Simulation summary

Mg₄NiSn (Immm, #71)
functional: DFT-r2SCAN
reflectance (450 nm): 69 %
reflectance (550 nm): 66 %
reflectance (633 nm): 68 %
reflectance (650 nm): 68 %

La₅MgIn₆ (Immm, #71)
functional: DFT-r2SCAN
reflectance (450 nm): 57 %
reflectance (550 nm): 63 %
reflectance (633 nm): 61 %
reflectance (650 nm): 60 %

Zr2Ag (P4/nmm)
functional: DFT-r2SCAN
reflectance (450 nm): 56 %
reflectance (550 nm): 55 %
reflectance (633 nm): 52 %
reflectance (650 nm): 53 %

Zr₅AuBi₃ (P6₃/mcm, #193)
functional: DFT-r2SCAN
reflectance (450 nm): 44 %
reflectance (550 nm): 47 %
reflectance (633 nm): 50 %
reflectance (650 nm): 51 %